Computed values

interstitial H near the interface of Al2O3 on Ge(001) (2.2 Å into the Ge from interface 2, the lower (001) face of Ge against Al2O3, bonded to 1 O at charge +1, bonded to 1 Ge at charge -1) was studied in r²SCAN (remark: one site in one model; shallow levels aren't counted; its depth differs with its charge), where its stable defect charge state q from VBM to CBM of Ge equals 1 e.